Computed values

compound	case	theory	remark	Si 2p core-level shift with respect to the mean binding energy in the silicon interior [eV]	ΔE_B(Si 2p, initial state) relative to the Si interior mean [eV]	electronic relaxation contribution to the Si 2p BE shift from the average over interior atoms of the silicon layer [eV]
SiO2 layer on the (110) surface of silicon	Si atom (bonded to 4 O at 1.60 to 1.63 Å; 5.1 Å into the amorphous SiO2 from the interface) in a stack	PBEsol ΔSCF on HSE06 geometries	atoms' shifts narrowly missed their lab check; one small model of the interface; the frozen core made Si's shifts 12% too large in test molecules; includes this model's interface dipole	3.81	1.43	2.38